Simulation summary

[DFT-PBEsol] tetragonal KBiTi2O6 (#121): softest optical mode frequency at q = 0 (negative if unstable) = -143.6 cm-1, mean clamped-ion dielectric constant = 8.051, long-wavelength refractive index n_∞ averaged over polarisation directions = 2.837, signed birefringence (n_ε − n_ω) = 0.035
[PET-MAD-S 1.6 (machine-learned potential)] Rb2Mg2SbBi (P4mm), +1% uniaxial strain along [001]: softest optical mode frequency at q = 0 (negative if unstable) = 59.56 cm-1